[HISS] Au2Ag (Fddd), point defect In_Ag, 1/8 substitution: density of states within about 0.4 eV of the Fermi level = 0.220 states/eV per atom
[GGA-PBEsol] Mn7RuN8 (P4/mmm), far pair (remark: not the ground state): density of states within about 0.4 eV of the Fermi level = 0.654 states/eV per atom, spin polarisation near the Fermi level = -11.17 %, net spin moment of the cell = 40.08 μB, largest spin moment on one atom = 2.595 μB, interaction energy of the pair (negative for attraction) = -0.068 eV
[DFT-LDA] Ti4CrAlC2 (P-6m2): density of states within about 0.4 eV of the Fermi level = 0.608 states/eV per atom, spin polarisation near the Fermi level = 10.30 %, largest spin moment on one atom = 1.738 μB
[r2SCAN+rVV10] Zr2Si (I4/mcm), point defect Zn_Zr, 1/16 substitution: density of states within about 0.4 eV of the Fermi level = 0.590 states/eV per atom
[HSE] ZrTiPt2Si2 (Pmc2_1) (remark: doubtful: the average over energy may be far from the value at the Fermi level itself, and can even change the other way): density of states within about 0.4 eV of the Fermi level = 0.179 states/eV per atom
[HSE] Y6Ge2BiTe3 (C2/m), point defect Bi_Ge^{×}, 36 atoms per supercell: density of states within about 0.4 eV of the Fermi level = 0.233 states/eV per atom
[MS-B86bl] Co3NiSi8 (P4/mmm), Mn substituting for Co (site 1 of 2), 1 in 12: density of states within about 0.4 eV of the Fermi level = 0.335 states/eV per atom
[GGA-PBEsol] Zr4TiAl3 (Fmmm): density of states within about 0.4 eV of the Fermi level = 0.990 states/eV per atom, spin polarisation near the Fermi level = 0.33 %, largest spin moment on one atom = 0.095 μB
[GAM] D03 Fe3Ni: density of states within about 0.4 eV of the Fermi level = 0.891 states/eV per atom, spin polarisation near the Fermi level = -69.84 %, largest spin moment on one atom = 2.865 μB, magnetocrystalline anisotropy (positive for an easy axis) = 0.000 meV/atom, magnetocrystalline anisotropy per volume (positive for an easy axis) = 0.000 MJ/m³, orbital moment of the most magnetic element = 0.047 μB
[r²SCAN] B2 MnPd, point defect Mo_Mn, 1/16 substitution (remark: not the ground state; doubtful): density of states within about 0.4 eV of the Fermi level = 0.477 states/eV per atom, spin polarisation near the Fermi level = -26.80 %, net spin moment of the cell = 66.56 μB, largest spin moment on one atom = 4.279 μB
[GGA-PBEsol] Ti3FeAl3Si2 (P-62m), substitutional vanadium on the Ti site, 5.56% V doping: density of states within about 0.4 eV of the Fermi level = 0.767 states/eV per atom
[r2SCAN+SOC] Ta3Nb4C2N5 (P3m1): density of states within about 0.4 eV of the Fermi level = 0.363 states/eV per atom